Computed values

Within r²SCAN, a Si interstitial in α-quartz SiO₂ (charge +2, atom: Si with 4 O at 1.58 to 1.78 Å, part of the defect) is found to have a ground-state partial charge on silicon from Bader analysis of 3.21 e and a Δq_Bader(Si) relative to the pristine bulk of -0.02 e.

Within PBEsol on HSE06 geometries, a Fe-on-In substitution in bixbyite In₂O₃ [Ia-3, no. 206] (charge +2, spin 3/2, on the In site with 6 O at a mean 2.18 Å, about S6 symmetry, nucleus: In with 6 O at 2.11 to 2.25 Å, 3.84 Å from the atom with the most spin, mean of 6 alike) is found to have a CQ(¹¹⁵In) of -144 MHz and a Voronoi spin population of the atom of 0.001 electrons.

The reaction C2H5S* → C2H4 + SH* at a full inhibitor layer of ethanethiol (bound by EtSH → C2H5S* + ½ H2; 6.3 per nm²) on Ru(0001) (clean surface) (1.57 nm² of surface per supercell) was studied in transition-state theory on r2SCAN+rVV10 (remark: this method missed its lab check on layers' densities and losses; a higher saddle may lie on the way; the path was followed in a higher electronic state; the saddle covers only part of the step; with estimated vibrations), where its Arrhenius Ea,fwd at 250 °C equals 1.58 eV, its forward log10 A (A in s⁻¹, 250 °C) equals 13.1, its log10 of the forward rate constant in s⁻¹ at 250 °C equals -2.1 and its log10(k_rev/s⁻¹) at 250 °C equals 9.1.

Within r2SCAN ΔSCF on r2SCAN+rVV10 geometries, a surface Mo atom (bonded to O and 10 Mo, and to O of the adsorbate; 1.1 Å below the adsorbate-free surface's top heavy atom; one of 2 alike) beside reacted SiMe3(OMe) (split into C3H9Si (on O) and CH3O (on Mo)) on p(2×1)-O/Mo(110) (0.5 ML, threefold hollow) (surface coverage 0.89 nm⁻²) (remark: its lab check passed, but had no case like this; other products may be lower) is found to have a BE(Mo 3d5/2) relative to the Fermi edge with single-line experimental calibration of 228.16 eV, a ΔBE(Mo 3d5/2) vs. the substrate peak of 0.26 eV, an initial-state Mo 3d5/2 chemical shift referenced to the substrate signal of 0.39 eV and a ΔBE_final(Mo 3d5/2) vs. substrate peak of -0.13 eV.

AlN (wurtzite), Mg content 8.33% and Si content 8.33% of cation sites ((0001) layer biaxially strained by -1%, one Al₄₀Mg₄Si₄N₄₈ quasirandom cell, no configurational averaging) was studied in LDA (remark: the same calculation in r2SCAN+rVV10 missed its lab check), where its electromechanical coupling factor kt² equals 6.1 %.

Within r²SCAN, an excess Cu atom in non-crystalline CaMgSi₂O₆ (q = 0, cell-to-cell mean) (remark: a learned potential made the glass) is found to have a Q_Bader(Cu) at the initial minimum of the migration path of 0.07 e, a net spin moment at the start of migration of 1 μB, a nearest-neighbor distance of Cu in the initial state of migration of 1.96 angstrom and a strain energy of the glass in the initial state of migration of 0.99 eV.

Within r²SCAN, the 14 O atoms (those within 4 Å of the defect) at an O vacancy holding one H (charge -1; as H on metal; the missing O was bonded to 2 In, 1 Ga and 1 Zn; nearest metals Zn at 1.7 Å, Ga at 1.7 Å, In at 2.0 Å, In at 2.3 Å and Zn at 3.2 Å) in a-InGaZnO₄ obtained at a quenching rate of 3 K ps⁻¹ (remark: not checked against measurements; a learned potential made the glass; it may ionize in a larger cell; metals trap two of the electrons, and in HSE06 such forms are almost never as stable as charge +1; without the cell's charged background, about 0.2 eV higher per unit of positive charge) is found to have a site-averaged initial-state O 1s CLBE shift relative to the same sites without the defect of -0.10 eV.

Within r²SCAN, polar orthorhombic (space group No. 29) ZrO₂ with Si on 6.25% of cation sites and uncompensated V_O on 1.56% of the O sublattice (fully relaxed, one Zr₃₀Si₂O₆₃ SQS, lowest unconstrained polarization switching pathway found for 32 f.u.) (remark: not checked against measurements; the saddle is unconfirmed; a path that begins at a vacancy wasn't tried) is found to have a polarisation switching barrier of 87.5 meV per formula unit.

wurtzite Al0.75Sc0.25N with La on 16.7% of the cation sites ((0001) film at 0% biaxial strain, one quasi-random Al28Sc12La8N48 cell) was studied in r2SCAN+rVV10, where its density (ρ) equals 4.174 g/cm3, its effective polar optical phonon frequency in the plane normal to c equals 486 cm-1 and its effective frequency of polar phonons polarised along c equals 418 cm-1.

The reaction H2O(g) → OH* + H* (dissociative adsorption) at neighbouring atoms of two dimers in one row (bare Si and bare Si) on unpassivated, adsorbate-free Si(001) surface, 2×1 (slab model with a 2.36 nm² lateral cell) was studied in r2SCAN+rVV10, where its change in activation energy on including ZPE, with the adsorbed state as the initial state equals -0.15 eV, its difference in zero-point energy between the transition state and the separated reactants equals -0.04 eV and its zero-point vibrational contribution to ΔE_ads in the pre-reaction state equals 0.11 eV.

Within optB88-vdW//rev-vdW-DF2, HfBr adsorbed on the Si-terminated HfSi(210) surface (b < c < a) (remark: the same calculation in rev-vdW-DF2 missed its lab check) is found to have a formation energy relative to Hf(s), HBr(g) and H₂(g) of -1.38 eV.

Within LAK on r2SCAN geometries, a Ga atom (neighbours O at 1.86, 1.87, 2.00 and 2.09 Å; nearest metal Ga at 3.01 Å; 1.81 Å from the defect) with the most spin in its sphere at an O vacancy (charge +1; the missing O was bonded to 3 Ga; nearest metals Ga at 1.8 Å, Ga at 2.0 Å, Ga at 2.2 Å, Ga at 3.1 Å and Zn at 3.1 Å) in In-Ga-Zn oxide (amorphous, 1:4:1 metal atomic ratio) (remark: a learned potential made the glass; it may ionize in a larger cell; this form is never the stable one in HSE06) is found to have a s-orbital spin population in the atom's PAW sphere of 0.123 electrons, a p component of the local spin magnetization in the PAW sphere of 0.080 electrons and a d-projected spin population within the atomic PAW sphere of 0.002 electrons.

gaseous IrCl4⁺ (singlet, cation of: iridium tetrachloride) was studied in ωB97X-D3(BJ), where its zero point energy (ZPE) equals 0.139 eV, its lowest harmonic frequency equals 68 cm-1 and its largest harmonic wavenumber equals 461 cm-1.

A Cl atom (bonded to W, and to Ir of the surface; one of 2 alike) of intact adsorbed WCl5 on Ir(111), with a quarter layer of O in fcc hollows (2×2) (coverage 0.98 per nm²) was studied in r2SCAN on r2SCAN+rVV10 geometries (remark: a bond of the surface opens), where its initial-state Bader charge of Cl (no core hole) equals -0.43 e, its final-state Bader charge of Cl, including the core-hole charge equals 0.03 e and its screening electrons gained by the adsorbate with the core hole (Bader count, which overstates charge transfer) equals 0.72.

the gas-phase dissociative ionization e⁻ + HfCpBr2 → HfBr2 + Cp⁺ + 2 e⁻ was studied in ωB97M-V//ωB97X-D3(BJ) (remark: not checked against measurements; spin-contaminated), where its thermochemical threshold Eth(0 K) equals 12.92 eV.

The reaction HfCp(NMe2)3 → C11H22HfN3* + H* (by C-H scission; HfCp(NMe2)3 = (cyclopentadienyl)tris(dimethylamido)hafnium) on Cu(111) (clean surface) (10 Pa gas pressure, 0.88 nm² cell) was studied in transition-state theory on optB88-vdW//r2SCAN+rVV10 (remark: r2SCAN+rVV10 missed its lab check on sticking probabilities; crowded by its periodic images), where its Arrhenius activation energy for reaction from the adsorbed state (250 °C) equals 0.35 eV and its log10 k_fwd (k_fwd in s⁻¹, adsorbed reactant) at 250 °C equals 11.6.

A Ga atom (bonded to 4 O; 3.89 Å from the defect) at an O vacancy (charge 0; the missing O was bonded to 2 In, 1 Ga and 1 Zn; nearest metals Ga at 1.7 Å, In at 2.0 Å, In at 2.2 Å, Zn at 2.2 Å and Zn at 3.1 Å) in In-Ga-Zn oxide (amorphous, 2:1:1 metal atomic ratio) was studied in r²SCAN (remark: not checked against measurements; a learned potential made the glass; it may ionize in a larger cell; with the core hole its sign may differ), where its Ga 1s BE shift (initial state only) vs. mean Ga BE of the defect-free film equals 0.00 eV and its ΔEB(Ga 1s, initial state) with respect to the same site in the defect-free cell equals 0.13 eV.

gaseous Fe(CO)⁻ (quartet, anion of: carbonyliron) was studied in B2GP-PLYP-D3(BJ)//ωB97X-D3(BJ) (remark: the doublet is spin-contaminated, so the true gap may differ much), where its electronic energy of the doublet relative to the quartet equals 0.61 eV.

Within r²SCAN, interstitial H in amorphous In-Ga-Zn oxide (In:Ga:Zn = 10:1:1) (mean over samples, Fermi level at the conduction band minimum, against ½H2) (remark: a learned potential made the glass; not checked against measurements) is found to have a defect formation energy at the lowest-energy site, q = +1 of -1.75 eV and a formation energy at the energetically preferred site for net charge -1, taking only the hydride form for the -1 state of 0.96 eV.

adsorbed ClF₃ on a bare monoclinic HfO₂ (-111) surface (coverage 0.76 per nm², reacted: split into FCl (on O) and 2 × F (on Hf), 2 Cl-F bonds opened) was studied in rev-vdW-DF2//r2SCAN+rVV10 (remark: not checked against measurements; other products may be lower), where its ΔE_ads, reactive, from the gas phase (exothermic < 0) equals -3.38 eV.

Within r2SCAN+rVV10, the reaction Hf(NMe2)4 → Hf(NMe2)3* + NMe2* (Hf(NMe2)4 = tetrakis(dimethylamido)hafnium) at a full inhibitor layer of aniline (bound by aniline → C6H6N* + ½ H2; 2.0 per nm²) on Co(0001) (clean surface) (1.47 nm² of surface per supercell) (remark: not checked against measurements; the inhibitors move aside, over an unknown barrier) is found to have a saddle-point energy relative to the isolated reactants of -0.07 eV, a surface reaction barrier starting from the adsorbed state of 0.81 eV and an energy change of reaction from isolated reactants to adsorbed products of -0.82 eV.

the addition reaction RuOF₄ + CH₃OH → Ru(CH₃O)(OH)F₄ in the gas phase was studied in ωB97M-V//ωB97X-D3(BJ) (remark: spin-contaminated), where its Eckart tunneling enhancement factor at 100 °C for the highest TS of the reaction on the triplet surface equals 2.9, its Eckart tunneling enhancement factor at 200 °C for the highest TS of the reaction on the triplet surface equals 1.9, its Eckart tunneling enhancement factor at 300 °C for the highest TS of the reaction on the triplet surface equals 1.5 and its Eckart tunneling enhancement factor at 400 °C for the highest TS of the reaction on the triplet surface equals 1.3.

Within PBEsol ΔSCF on r2SCAN geometries, a H interstitial defect in beta-Si₃N₄ [P6₃/m, no. 176] (charge +1, atom: N with 1 H at 1.08 Å and 3 Si at 1.83 Å, 1.1 Å from the defect) (remark: such values missed their lab check) is found to have a N 1s BE shift referenced to the same crystallographic site in the pristine host of 2.11 eV and a ΔEB(N 1s) relative to the perfect-crystal N site average of 1.83 eV.

The intrinsic-type stacking fault on the (111) plane of cubic AlSb [F-43m, no. 216] was studied in PBEsol on r2SCAN geometries, where its planar fault energy equals 22.2 mJ/m².